Task: estimate the TPSS result for MgZn3O2S2 (C2) (remark: doubtful: it includes the strain energy of another functional's geometry).
Answer: Zn2OS–Mg2OS mixing energy (I-42d endmembers as reference) -3.257 meV/atom